Simulation summary

According to vdW-DF-cx, SnO2 (stannic oxide) in I4/m ([001] axis strained uniaxially by -0.8%) has a strain energy of 0.734 meV atom⁻¹ and an applied uniaxial stress (σ > 0 for tension) of -1.884 GPa. At the PBE level, CaBi2SnO6 in R-3 ((0001) in-plane biaxial strain of -0.75%) (remark: doubtful) shows a harmonic average of the effective mass of holes over crystal directions of 4.826 m0. According to HSE06@PBE, Ag2TaNbO6 in R-3 has a calculated minimum vertical band gap of 3.516 eV. According to PBE+D3(BJ), ScGaSe2Te in R3m has an average volume per atom of 24.2 A^3/atom.